DFT results

PET-OMat-S (machine-learned potential) predicts that Al1 O6 Sb2 Ti1 (Pmm2) has a V/N of 12.7 Å³/atom. PET-OMat-S (machine-learned potential) predicts that W2MoO9 (P-3m1) has a V/N of 14.2 Å³/atom. PBE0 gives PbZnO2 (P4/nmm) (+3% biaxial strain in the (001) plane, other dimensions held) a calculated E$_g$ of 2.41 eV. PET-MAD-S 1.6 (machine-learned potential) gives rutile WO2 (P42/mnm) a bulk modulus B$_0$ of 276 GPa. DFT-PBEsol gives ordered Al$_{0.25}$In$_{0.5}$Ga$_{0.25}$As (P$\bar{4}$2m) (+1.6% uniaxial strain along [001]) a V/N of 25.5 Å³/atom. PBE+D3(BJ) predicts that CaBrCl (P2/m) (+1.2% biaxial strain in the (001) plane) has a V/N of 29.9 Å³/atom. HSEsol predicts that AlSb (Immm) has a calculated E$_g$ of 0.00 eV. In the lab, AlSb (F-43m) shows a band gap of 1.6 eV (300 K). HSE06@PBE predicts that Ag2InGaS4 (I-4) (+3.6% shear strain between [001] and [100]) has a calculated E$_g$ of 1.65 eV. PET-OMAD-S (machine-learned potential) gives ordered Ta$_{0.5}$Nb$_{0.5}$ (R$\bar{3}$m) a V/N of 18.2 Å³/atom. SevenNet-0 (machine-learned potential) gives ordered Mg$_{0.25}$Cd$_{0.125}$Zn$_{0.625}$O (R3m) a C$_{44}$ of 27.89 GPa, a Hill-averaged Poisson ratio of 0.367, a longitudinal wave velocity of the polycrystalline aggregate of 5.763 km/s, a transverse acoustic velocity v$_T$ in polycrystalline form of 2.644 km/s and a Debye temperature from elastic constants of 378.2 K. DFT-PBEsol gives Fe$_2$Si (P6$_3$/mmc) (at 6 GPa) a DOS within ~0.2 eV of E$_F$ of 1.026 states/eV per atom, a spin polarization around the Fermi energy of -34.46 % and a highest spin magnetic moment among all atomic sites of 1.973 μ_B. DFT (LDA) gives ordered Mg$_{0.5}$Zn$_{0.5}$F$_2$ (Cmmm) (-0.8% uniaxial strain along [010]) an elastic strain energy of 0.604 meV per atom and a uniaxial stress (tension positive) of -1.543 GPa.